DFT results

RPBE at r2SCAN's lattice run on orthorhombic hafnium oxide in Pca21, orthorhombic, interstitial H paired with a Ta substitutional on Hf (H_i–Ta_Hf), charge -1, C1 symmetry, local vibrational mode: the 2nd highest of 3 finished: wave number within the harmonic approximation = 1428 cm^-1
rev-vdW-DF2 run on Ir(111), with a quarter layer of O in fcc hollows (2×2), band of the bend of CH bonded to two C, Ir and Pt (mixed with the rock of CH2 bonded to C and Ir; the 4th highest in wavenumber of 4 such; 2 modes per cell) at the reacting site after the step Pt(MeCp)Me3 → C9H15Pt* + H* (Pt(MeCp)Me3 dissociates at a C-H bond of the ring's methyl), 1.0 nm² cell (remark: such values missed their lab check in r2SCAN+rVV10; the product may have lower forms) finished: intensity-weighted centroid of the harmonic frequencies = 762 cm^-1